Simulation summary

We ran ωB97M-V//ωB97X-D3(BJ) on the gas-phase dissociation ZnMe(CH2Ph) → Zn(CH2Ph) + CH3 (remark: not checked against measurements) and found that its bond dissociation energy at 0 K is 3.09 eV.

When a free-standing (101) film of 6 cation layers cut from tetragonal (P42/nmc) HfO2 (indexed on a 3.6 × 3.6 × 5.2 Å cell, bare, doped with 2 Y for Hf and 1 O vacancy per 45 Å² cell, dopants in the second cation layer) is calculated with r2SCAN on r2SCAN+rVV10 geometries (remark: the same calculation in r2SCAN+rVV10 missed its lab check; the doped film is only metastable; the doped film is only metastable with the dopants in the middle), the segregation energy from the film's middle (negative if favorable) is -0.490 eV per Y.

We ran HSE06 on r2SCAN geometries on an In atom (bonded to 6 O; 2.59 Å from the defect) at an O vacancy holding two H (charge +2; as one H on metal and a hydroxyl; the missing O was bonded to 2 In and 2 Zn; nearest metals Zn at 1.7 Å, Zn at 1.9 Å, In at 2.9 Å, In at 3.4 Å and Ga at 3.5 Å) in amorphous InGaZnO4 (cooled at 270 K/ps) (remark: such values missed their lab check, which had only other elements; a learned potential made the glass; includes a lasting rearrangement of the glass) and found that its quadrupole coupling C_Q of ¹¹⁵In is -115 MHz.

We ran r2SCAN+rVV10 on the band of the O-H stretch of OH bonded to Si (3 modes per cell) at the reacting site before the step O-H* + Hf(OMe)4 → O-Hf(OMe)3* + MeOH on hydroxylated α-cristobalite SiO2(101) (single silanols, 4.9 OH/nm²) (1.6 nm² cell) and found that its mean length of the stretching bonds is 0.964 Å and its Cartesian force constant between the bond's two atoms (along the bond) is 48.9 eV/Å².

When the reaction [C4H11N]* + HfCl4 → [C4H11N]·HfCl4* at a full inhibitor layer of butylamine (bound by BuNH2 → C4H11N*; 1.7 per nm²) on a-Si3N4 surface bearing 4.3 NH2 groups and 4.3 NH groups per nm² (1.16 nm² cell) is calculated with r2SCAN+rVV10 (remark: an unconfirmed saddle; one patch of a glass that a learned potential made; the reference layer relaxed to a lower form; the slab has a lower form), the reacting Hf-N distance at the transition state is 2.87 Å and the reacting N-Si distance at the transition state is 2.67 Å.

When Pca2_1 ZrO2:(La,Ti) with 6.25% La and 3.12% Ti on the cation sublattice and 1.56% charge-compensating V_O on the O sublattice (stress-free, one quasi-random Zr29La2TiO63 cell, uniform polarization reversal through the tetragonal structure) is calculated with HSE06 on r2SCAN+rVV10 geometries (remark: not checked against measurements), the switching barrier is 18.4 meV per formula unit.

When a lone gallium (Ga) atom on free-standing monolayer hexagonal BN with a single B vacancy whose 3 surrounding atoms are O-substituted (where it lands, in a periodic sheet of 71 atoms) is calculated with r2SCAN+rVV10, the highest filled level relative to the vacuum (on the atom's side) is -2.72 eV and the lowest empty level relative to the vacuum (on the atom's side) is -1.89 eV.

When the gas-phase electron-impact dissociative ionization CF3CH2OH + e⁻ → H⁺ + CF3CHOH + 2e⁻ (parent molecule: 2,2,2-trifluoroethanol) is calculated with ωB97M-V//ωB97X-D3(BJ), the thermochemical threshold energy at 0 K is 17.49 eV.